DFT results

Crystal; Symmetry; Functional; Transverse speed of sound in a polycrystal [km/s]; Elastic Debye temperature [K]
InSbS4; C2/m; r2SCAN; 1.966; 224.2
Sc4LaBi3O12; P1; MACE-MPA-0 (machine-learned potential); 2.966; 405.2
Sr2Pd2Au2Si3Ge; C2; PET-OMat-S (machine-learned potential); 2.161; 265.6
ZnPb2SnSeTe3; Pm; PET-MAD-S 1.6 (machine-learned potential); 1.402; 145.3
Si2Ge3C; Imm2; r2SCAN; 4.199; 527.7
ordered ScTiSi0.25Ge0.75; I4mm; PET-OMat-S (machine-learned potential); 3.378; 422.7
Ga5P4As; R3m; PBEsol; 3.398; 409.3
Zn2HgSe3; Imm2; PBEsol; 1.886; 217.4
AgNaO; Cmme; PBEsol; 2.109; 284.4
Al2GaB2N5; Imm2; PBEsol; 6.241; 1004
Al3NP2; Imm2; PBEsol; 4.663; 608.2
AgNiPt8; P2/m; PET-OMat-S (machine-learned potential); 1.675; 226.8
K4ICl7; P1; r2SCAN; 1.536; 156.8
Mg2Bi2S4IBr; Cm; HSE06; 2.096; 236.3
PbZn3Se2Te2; Amm2; PBEsol; 1.732; 191.7
ordered Mg0.25Zn0.75Se0.25S0.5Te0.25; Amm2; PBEsol; 2.357; 276.6